* Co4CrGa3 (P4/mmm, No. 123), Sn_Ga (14-fold site), Sn doping level: 8.33%: PBEsol+DMFT largest lasting magnetic moment of any d shell in the paramagnetic regime 2.074 μB, max. instantaneous d moment 2.766 μB
* Cs3KAu2P2 (Pm), neutral Au-on-K antisite, 32-atom cell: r2SCAN0 (remark: doubtful) computed widest gap in the density of states around E_F 1.006 eV
* GeSi3(110) surface (I-42d, No. 122), H-terminated 3.9 Å slab: HSEsol+SOC E_vac − E_VBM 5.5 eV
* YWN2 (Pnma): PBEsol lowest optical phonon frequency at Γ (imaginary shown as negative) 81.82 1/cm
* Fe4Ir(110) surface (I4/m, No. 87), 9.1 Å thick film: r²SCAN electron work function 3.8 eV
* Cd2LiPb5Te8 (P1, No. 1), near configuration: r²SCAN (remark: doubtful) binding energy E_b of the defect pair (negative for attraction) 0.188 eV
* Br4Cs2O2Pu (C2/m, No. 12): PBEsol cell parameter a 12.19 Å, b-axis length 7.896 Å, unit-cell parameter c 6.079 Å, D_calc 4.989 g/cm3, mean NN distance 2.584 Å, conventional unit-cell parameter β 101.5 deg
* Sc4AsSe4 (I4/m), (110) surface, 6.0 Å film: r2SCAN+rVV10 density of states within about 0.2 eV of the Fermi energy 0.662 states/eV per atom
* Ti2Pd2In (P4/mbm): HSE06 computed energy gap 0.0 eV
* In2Rh(101) surface (I4/mcm, No. 140), 8.6 Å thick film: r²SCAN (remark: doubtful: the cells may differ in a second way, such as a distortion that only some of them made, so their differences needn't come from the stated change) density of states within about 0.2 eV of the Fermi energy 0.648 states/eV per atom
* As2Cr3Fe3Ge (P31m, No. 157), Au_Fe, 1 of 9 replaced: PBEsol (remark: doubtful) substitutional energy 1.6 eV
* Ti4GaAlN2 (P-6m2): r²SCAN computed energy gap 0.0 eV
* C4MoNb2Ti (I-4m2, No. 119), Nb_Ti (q = 0), 32-atom supercell, referenced to the pure elements: SevenNet-0 (machine-learned potential) formation energy 1.1 eV
* PtPdTe4, (110) film, about 12 Å thick (on the ordered crystal's own axes), with S for the outermost Te: r²SCAN density of states within about 0.2 eV of the Fermi energy 0.430 states/eV per atom
* NbS2Se2Sn (C2/m, No. 12), isolated sheet, 1-layer: rev-vdW-DF2 density of states within about 0.2 eV of the Fermi energy 0.435 states/eV per atom
* Ru2Rh3Pt4 (C2/m), (100) surface, 10.9 Å film: optB88-vdW (remark: doubtful: it includes the strain energy of another functional's geometry) surface energy σ 3.0 J/m²
* zinc-blende CdS (F-43m, No. 216): PBEsol (remark: doubtful) mean high-frequency relative permittivity 6.525, polarization-averaged long-wavelength refractive index 2.554 [expt.: electronic permittivity 5.27 (zincblende), refractive index 2.5 (hawleyite, at 589 nm)]
* C2GaTa4Zn(11-20) surface (P-6m2, No. 187), 7.7 Å thick film: HISS+SOC computed energy gap 0.0 eV
* VCr4Al (F-43m), neutral V vacancy, 24-atom cell: PBEsol density of states within about 0.4 eV of the Fermi energy 0.863 states/eV per atom
* Y4CSb2 (Fmmm): HSEsol+SOC computed energy gap 0.0 eV
* AgLaYZn(110) surface (F-43m, No. 216), 12.9 Å thick film: r2SCAN+SOC electron work function 3.1 eV
* C8La(10-11) surface (P6/mmm, No. 191), 6.3 Å thick film: LDA electron work function 2.3 eV
* MgTa2O6 (P42/mnm): r²SCAN cell parameter a 4.724 Å, unit-cell parameter c 9.191 Å [expt.: a = 4.713, c = 9.187 Å (trirutile)]
* Cu3Rh (I4/mmm, No. 139), Ag_Cu (site 1 of 2), 1 of 24 replaced: PBEsol substitutional energy 0.5 eV
* Mn6PdRh5(010) surface (Cmmm, No. 65), 19.1 Å thick film: r²SCAN electron work function 4.4 eV
* La3Ni(100) surface (Pnma, No. 62), 7.0 Å thick film: AM05 (remark: doubtful: it includes the strain energy of another functional's geometry) surface energy σ 1.1 J/m²
* GaNb6Pd (Pm-3, No. 200), In_Ga, 1 of 4 replaced: r2SCAN+rVV10 density of states within about 0.4 eV of the Fermi energy 1.133 states/eV per atom
* GaAl3As3Sb (P3m1): MACE-MPA-0 (machine-learned potential) volume 25 A^3/atom
* Cd2Hg5Te7 (I-4m2, No. 119), Hg_Te (q = 0) (site 2 of 4), calculated in a cell of 28 atoms: LC-ωPBE (remark: doubtful: the run may have ended in a false, metastable or unconverged electronic or spin state) computed widest gap in the density of states around E_F 1.214 eV, computed highest occupied to lowest unoccupied eigenvalue gap 0.000 eV
* GeHfN4Si (Cm, No. 8): TASK computed widest gap in the density of states around E_F 3.050 eV, computed highest occupied to lowest unoccupied eigenvalue gap 3.050 eV
* CGa2Mn2Sc2(010) surface (C2/m, No. 12), 8.2 Å thick film: r²SCAN (remark: doubtful: the cells may be in different spin or electronic states, so their differences needn't come from the stated change) surface energy σ 1.4 J/m²
* KCu2BiCl6 (R-3), neutral K vacancy, 40-atom cell: r²SCAN average nearest-neighbor outward relaxation at the defect site -0.075 Å, greatest distance moved by any host atom 0.145 Å